At the HSE06 level, Ba1 La1 O6 Sr1 Ta1 [Cm, no. 8] shows a formation enthalpy of -3.23 eV atom⁻¹.

At the PET-MAD-S 1.6 (machine-learned potential) level, As1 Ta1 Te1 [Immm, no. 71] shows a formation enthalpy of -0.45 eV atom⁻¹.

According to HSE06+D3(BJ), C2H9N4Te4P [Cc, no. 9] (remark: doubtful: it includes the strain energy of another functional's geometry) has a formation enthalpy of -0.03 eV atom⁻¹.

According to PET-OMat-S (machine-learned potential), WCo3 [P-6m2] has a formation enthalpy of 0.21 eV atom⁻¹.